At the r2SCAN+rVV10 level, Si(111) slab with Cl surface coverage of 1.3 atoms per square nanometre, built from the bare (2×2) surface with adatoms and rest atoms (1.53 nm² surface cell) (remark: from a provisional projection) shows an average Cl–Si ICOHP of added Cl bonded to 1 Si of -6.74 eV and a mean Cl-Si bond order (ICOBI) for added Cl bonded to 1 Si of 0.86.
At the r2SCAN on r2SCAN+rVV10 geometries level, a surface Ga atom (bonded to 3 O, and to N of the adsorbate; 1.0 Å below the adsorbate-free surface's top heavy atom) beside the adsorbed product of the step O-H* + O-Zr(NMe2)3* → (O)2Zr(NMe2)2* + HNMe2 (earlier: Zr(NMe2)4 binds at O-H and loses NMe2 as HNMe2) on amorphous InGaZnO4 with 6.9 OH per nm² (coverage 0.86 per nm²) (remark: one small patch, and a learned potential made the glass; the surface is metastable, as it has a lower form; the product may have lower forms) shows a ground-state partial charge on Ga from Bader analysis of 1.79 e and a QTAIM charge of Ga in the presence of the core hole, including the hole's charge of 2.13 e.
According to PBEsol on HSE06 geometries, Sc on Hf's site next to Si on Hf's site in HfZrO4 in Pc (polar orthorhombic phase, Hf and Zr in alternate (001) planes, charge 0, spin 1/2, about C1 symmetry, nucleus: Sc with 7 O at 2.04 to 2.80 Å, part of the defect, 2.8 Å from the atom with the most spin) (remark: transition-metal guests' couplings missed their lab check; a lower, rearranged state exists) has an isotropic ⁴⁵Sc hyperfine coupling constant A_iso of -2.80 MHz and an anisotropic hyperfine constant b of ⁴⁵Sc (A∥ = a + 2b) of 0.61 MHz.
At the RPBE//rev-vdW-DF2 level, the rearrangement of Hf(NH2)Cl4* into Hf(HCl)(NH)Cl3* on the Hf/N termination of HfN(100) (remark: no saddle was found on the path) shows a proposed-path barrier height above the adsorbed initial state of 1.82 eV.
At the LAK on r2SCAN geometries level, an O atom (bonded to 2 In and 1 Zn; 3.86 Å from the defect) at an O vacancy (charge +2; the missing O was bonded to 1 In, 1 Ga and 1 Zn; nearest metals Ga at 1.9 Å, Zn at 2.0 Å, In at 2.6 Å, Ga at 3.3 Å and Ga at 3.3 Å) in non-crystalline In–Ga–Zn oxide with [In]:[Ga]:[Zn] = 2:1:2 (remark: such values missed their lab check; a learned potential made the glass; includes a lasting rearrangement of the glass) shows a ¹⁷O QCC (C_Q) of -3.89 MHz.
At the r2SCAN level, Hf at the (11-21)[1-100] symmetric tilt grain boundary of hcp Ru (1 solute atom per 0.84 nm²) (remark: only its sign was checked against measurements; the host has moments that may be an artifact) shows a free-surface minus interface segregation energy per solute atom (Rice-Wang, negative = embrittling), with the solute at its as-cleaved surface site of -0.61 eV and a solute-induced change in work of separation, without solute migration to a more stable surface site of -0.12 J m-2.
At the TASK on r2SCAN geometries level, Cl_O-doped MgZnO2 (Pmc21) at 3.12% site fraction, 1.3×10²¹ Cl/cm³ (ordered alloy, periodic array of neutral dopants, site beside 2 Mg and 2 Zn, at the undoped r2SCAN lattice, site symmetry m, no spin-orbit coupling) (remark: not checked against measurements; another form is close in energy, and other methods may prefer it) shows an εF − εc of 1.002 eV.
At the HSE06 at r2SCAN's lattice level, V_C–F_C in 4H-silicon carbide (4H polytype, charge +2, C1 symmetry, atom: the defect's F, with 2 Si as neighbours) shows an Einstein wavenumber ν̃_E in the stiffest direction with the remaining atoms held fixed (supercell of 96 sites, one k-point) of 307 cm⁻¹.
According to r2SCAN, an O atom (neighbours Zn at 1.93 Å (which has 4 O), Zn at 1.96 Å (3 O), Zn at 2.03 Å (4 O), Zn at 2.05 Å (4 O); 3.23 Å from the defect) at an O vacancy holding one H (charge 0; as H on metal; the missing O was bonded to 4 Zn; nearest metals Zn at 1.9 Å, Zn at 1.9 Å, Zn at 2.2 Å, Zn at 2.7 Å and Zn at 2.9 Å) in amorphous Ga-Zn oxide (Ga:Zn = 1:5) (remark: not checked against measurements; a learned potential made the glass; it may ionize in a larger cell; this form is never the stable one in HSE06) has a ¹⁷O Fermi contact term of -47.9 MHz, a smallest-magnitude ¹⁷O A-tensor principal component of -40.4 MHz, a ¹⁷O hyperfine tensor eigenvalue of second-largest magnitude of -40.5 MHz and a ¹⁷O hyperfine principal value (largest in magnitude) of -62.8 MHz.
According to optB88-vdW//rev-vdW-DF2, SiH3SiH2SiH2 adsorbed on Ni/Si-terminated NiSi(111) precovered with 1.9 (EtCp) per nm² (surface cell area 1.54 nm²) (remark: the same calculation in rev-vdW-DF2 missed its lab check on clean surfaces; the clean surface's cell may differ in width) has a shift in adsorption energy vs. the clean surface (positive if weaker) of -0.18 eV.
According to BEEF-vdW on rev-vdW-DF2 geometries, an ordered monolayer of the sulfonic acid C10H5F17O3S (R-SO3H → RSO3* + H*, R = 1H,1H,2H,2H-perfluorodecyl, H* on a surface anion) on bare α-Al2O3(1-102) (2.74 molecules per nm², 2 per cell) (remark: this kind of calculation missed its lab check; such changes were mostly too negative) has a work function shift ΔΦ on coating (vacuum-level step, excluding band bending) of 0.28 eV.
At the LDA + Kubo-Greenwood on PBEsol geometries level, a random distribution of Ru on the Ta sublattice of tantalum (Ta) in Im-3m (12.0 defects per 100 lattice sites, static lattice, directionally averaged) shows a residual (zero-temperature) resistivity of 18.4 μΩ-cm and a specific residual resistivity of the defects ρ0/c of 1.5 μΩ cm per % of sites.
According to r2SCAN, a Ga atom (with a share of the trapped electrons; neighbours O at 1.86, 1.88 and 1.95 Å; nearest metal Ga at 2.60 Å; 1.54 Å from the defect) at an O vacancy (charge 0; the missing O was bonded to 1 In and 2 Ga; nearest metals Ga at 1.5 Å, Ga at 1.7 Å, In at 2.7 Å, Ga at 3.3 Å and Zn at 3.6 Å) in non-crystalline In–Ga–Zn oxide with [In]:[Ga]:[Zn] = 3:2:1 (remark: not checked against measurements; a learned potential made the glass; with the core hole its sign may differ) has an initial-state gallium 1s core-electron binding energy minus its mean value in the film without defects of -0.12 eV and an initial-state contribution to the Ga 1s binding energy shift, referenced to the same atom with no defect present of 0.12 eV.
According to r2SCAN, Cu on Ga's site in wurtzite GaN in P63mc (charge -2) has a Bader charge of one N atom 2.0 Å from the defect center of -1.59 e, a 3-atom average of the N net atomic charge (Bader) at 2.1 Å from the defect center of -1.59 e, a 5-atom average of the Ga net atomic charge (Bader) at 3.1 Å from the defect center of 1.61 e and a 6-atom average of the Ga net atomic charge (Bader) at 3.2 Å from the defect center of 1.61 e.
At the r2SCAN+rVV10//rev-vdW-DF2 level, CH3C(O)CHC(CH2)O* ⟶ CH3C(O)CHCCH2* + O* on a 15.3 nm⁻² Si-precovered, Si-terminated IrSi(011) surface (b < a < c) (surface cell area 1.57 nm²) (remark: the same calculation in rev-vdW-DF2 missed its lab check on clean surfaces' barriers; the surface itself rearranges; an adsorbed state may be short-lived; the barrier may be too high, as the path starts above the reactants' lowest state; the layer is metastable) shows an ETS − EIS, with the adsorbed reactant as initial state of 1.13 eV.
According to PBEsol, an adsorbed Mg6 cluster on an α-cristobalite SiO2(101) slab with areal densities of 2.4 nm⁻² for OSi(CH3)3 and 2.4 nm⁻² for OH (most stable cluster geometry obtained, surface reaction not included) (remark: the same calculation in r2SCAN+rVV10 missed its lab check; may include a change of the surface itself; an atom lies within the surface; includes a change of depth between the clusters; rests on an intact structure that is metastable against reacting with the surface) has an E_4 + E_2 − EN (adsorbed clusters, N the total number of atoms) of 1.13 eV.
At the BEEF-vdW on rescaled rev-vdW-DF2 geometries level, F in a subsurface interstitial site below the N-terminated (10-11) face of TaN in the ε phase (4.8 F/nm² adlayer (4 per cell), weakest-bound atom placed in its most stable position 2.15 to 4.3 Å beneath the surface, all others adsorbed) (remark: the same calculation in rev-vdW-DF2 missed its lab check on pure metals) shows a relative energy vs. surface F of 3.38 eV.
At the HSE06 level, the W_Al defect in aluminum nitride (AlN) (μ_tot(q = +2) = 1 μB, μ_tot(q = +1) = 2 μB) (remark: from an extrapolated curve; such barriers missed their lab check, and real ones can be far lower) shows a height of the crossing point above the initial-state minimum in the configuration coordinate diagram, hole capture at q = +1 of 0.73 eV.
According to optB88-vdW//rev-vdW-DF2, the reaction Co(acac)2(g) + Si2H6(g) → Co(s) + 2 SiH3OC(CH3)(CHC(CH3)(O))(g) (acac: acetylacetonate) (remark: this method missed its lab check, putting depositions too far uphill) has a ZPE-uncorrected reaction energy (electronic energies only) of -1.09 eV, a Gibbs free energy of reaction at 200 °C and 1 bar partial pressure of each gas of -1.14 eV, a Gibbs free energy of reaction at 300 °C and 1 bar partial pressure of each gas of -1.16 eV and a Gibbs free energy of reaction at 400 °C and 1 bar partial pressure of each gas of -1.17 eV.
At the PBEsol level, Sn-doped Σ3 (112)[1-10] symmetric tilt grain boundary of fcc Ir (1 solute atom per 0.72 nm²) (remark: the same calculation in r2SCAN missed its lab check) shows an impurity segregation energy from substitutional solution in bulk iridium, energetically most favourable site (negative if bound) of -0.63 eV.
At the HSE06 level, O on P's site next to Si on Ga's site in zinc-blende GaP in F-43m (charge +1, spin 1/2, about Cs symmetry, nucleus: Ga with 4 P at 2.36 to 2.39 Å, 3.82 Å from the atom with the most spin, mean of 2 alike) (remark: this charge is never the stable one) shows an atomic spin population (Voronoi partitioning) of 0.010 electrons, a s-orbital spin population in the atom's PAW sphere of 0.003 electrons, a local p-channel spin population (PAW-sphere projection) of 0.004 electrons and a Nd↑ − Nd↓ in the atom's PAW sphere of 0.001 electrons.
At the HSE06 on r2SCAN geometries level, an In atom (bonded to 6 O; 3.21 Å from the defect) at an O vacancy holding two H (charge 0; as two H on metals; the missing O was bonded to 3 In; nearest metals In at 2.2 Å, In at 2.3 Å, In at 2.4 Å, In at 3.2 Å and In at 3.2 Å) in amorphous In2O3 (remark: such values missed their lab check, which had only other elements; a learned potential made the glass) shows a ¹¹⁵In C_Q of 123 MHz.
At the r2SCAN+rVV10 level, an antiparallel bilayer of CdI2-type ZnCl2 on PtS2 sliding from AbC AcB to AbC BaC stacking (site order bottom to top, uppercase = anion, coherently strained layers) (remark: not checked against measurements; rough, as the fitted sliding curve is poor) shows a ΔE_slide out of the AbC BaC stacking configuration of 12.77 meV per unit cell, a sliding barrier per unit area out of AbC BaC stacking of 1.185 meV Å⁻² and a ΔE_slide out of the AbC AcB stacking configuration of 11.92 meV per unit cell.
At the r2SCAN level, an O atom (neighbours Ga at 1.81 Å (which has 4 O), Ga at 1.87 Å (4 O), Zn at 2.05 Å (5 O); 3.09 Å from the defect) at an O vacancy holding one H (charge +1; as H on metal; the missing O was bonded to 3 Ga; nearest metals Ga at 1.7 Å, Ga at 2.1 Å, Ga at 3.0 Å, Ga at 3.0 Å and Zn at 3.1 Å) in a-GaZnO (Ga:Zn = 2:1) (remark: such values missed their lab check; a learned potential made the glass) shows a ¹⁷O QCC (C_Q) of 5.14 MHz and an asymmetry parameter η of the electric field gradient tensor of 0.56.
At the rev-vdW-DF2 level, Al(CH3)2Cl adsorbed on Al-terminated θ-CuAl2(001) precovered with 2.2 hfac per nm² (1.83 nm² cell, hfac: hexafluoroacetylacetonate) (remark: the layer rearranges into a lower form than its reference; the layer has a lower arrangement that the search missed; the search may have missed a lower arrangement of the layer) shows a ΔΦ (after minus before adsorption) of -0.06 eV and an upper end of the adsorbate's harmonic vibrational spectrum of 3029 cm⁻¹.
According to ωB97M-V//ωB97X-D3(BJ), the gas-phase ligand exchange TiH3F + SiH4 → TiH4 + SiH3F (remark: not checked against measurements) has a heat of reaction ΔH at 298 K of 119.1 kJ mol⁻¹, a molar Gibbs energy change on reaction at 100 °C and a pressure of 1 bar of 119.0 kJ mol⁻¹, a molar Gibbs energy change on reaction at 200 °C and a pressure of 1 bar of 118.9 kJ mol⁻¹, a molar Gibbs energy change on reaction at 300 °C and a pressure of 1 bar of 118.8 kJ mol⁻¹ and a molar Gibbs energy change on reaction at 400 °C and a pressure of 1 bar of 118.7 kJ mol⁻¹.
At the r2SCAN+rVV10 level, hydroxylated tetragonal SrTiO3(001) (SrO termination, reconstructed) with Sr-Sr bridging OH and lattice OH, after adsorbing 1.7 HF per nm² (1.21 nm² surface cell) (remark: from a provisional projection) shows an average H–O ICOHP of added H bonded to 1 O of -9.07 eV and a mean H-O bond order (ICOBI) for added H bonded to 1 O of 0.69.
At the HSE06 level, the As_i defect in rocksalt lead sulfide (μi = μi(pure element) for every species) (remark: a lower state may be missing; not checked against measurements) shows an E_form (EF at midgap) of 2.81 eV, a q minimizing the formation energy E_f(q) at EF = Eg/2 above the VBM of 1 e, a formation energy at the VBM for charge state +1 of 2.41 eV and a formation energy at the VBM for charge state -1 of 3.31 eV.
According to rev-vdW-DF2//r2SCAN+rVV10, the reaction O-H* + O-TaCl4* → (O)2TaCl3* + HCl (later ligand exchange; following O-H* + TaCl5 → O-TaCl4* + HCl; the grafted Ta is bonded to one O of the surface; one surface proton has also moved) on amorphous Ta2O5 with 4.7 OH per nm² (1.27 nm² cell) (remark: r2SCAN+rVV10 missed its lab check on barriers; may be largely strain; one patch of a glass that a learned potential made) has an energy barrier of 0.66 eV and an energy barrier of the reverse surface reaction, from adsorbed products of 0.21 eV.
At the r2SCAN+rVV10 level, the etch step (*N)SiCl3 + Cl2(g) → *NCl + SiCl4(g) (Cl2 breaking the last Si-N back bond; once the site has reacted with 2 HCl) on (0001) surface of β-Si3N4 terminated by Cl (6.0 nm⁻²) and NH (6.0 nm⁻²) (1.50 nm² surface cell) (remark: includes the strain of a crowded layer; one edge is a state of the slab's back) shows a computed band gap of the thin slab before the reaction step, including surface states of 4.61 eV, a computed Eg of the thin slab at the TS, surface states included of 2.19 eV and a computed electronic gap of the thin product slab (surface states included, no gas-phase products present) of 3.69 eV.
At the RPBE//rev-vdW-DF2 level, Al(CH3)2Cl* dissociation to Al(CH3)2* and Cl* on the Al/Rh-terminated RhAl(110) surface at a preadsorbed CH3 coverage of 7.9 nm⁻² (surface cell area 1.01 nm²) (remark: the saddle has no imaginary mode on a rigid slab; the layer rearranges into a higher form than its reference, and a lower one may exist; the reactant is unbound in this method, so this means little) shows an ETS − EIS, with the adsorbed reactant as initial state of 3.59 eV.
According to HSE06, vacant O site near the boundary between HfO2 and GaAs(110) (3.2 Å deep in a-HfO2 from interface 1 (top (110) surface of GaAs), 4-fold Hf-coordinated site) (remark: one site in one model; a lower structure may be missing; this method missed its lab check) has a trap energy ET − EV for the +2/+1 transition, with respect to the GaAs valence band of 0.37 eV, a trap level (+2/+1) below EC of GaAs of 0.88 eV, a (+2/+1) charge transition level above the a-HfO2 VBM of 3.81 eV and a CTL (+2/+1) depth below the a-HfO2 CBM of 1.74 eV.